DFT results

Mg2Si2SbP3 [C2]
functional: HSE06
calculated band gap: 1.6 eV

BeCu3 (110) surface [P4/mmm]
functional: r2SCAN
surface energy: 1.9 J/m²